formula; symmetry; system; theory; average electron effective mass [m0]
BaSrZr2O6; Fm-3m; on the lattice of BaSrTi2O6; rSCAN; 0.45
w-AlN; -; uniaxial strain ε = +2% along [0001]; PBE+D2; 0.29
cubic SnSrO3; Pm-3m, cubic; -; r2SCAN; 0.23
NbTaK2O6; Pm, monoclinic; (001) biaxial strain, ε = -4.5%; PBE; 0.42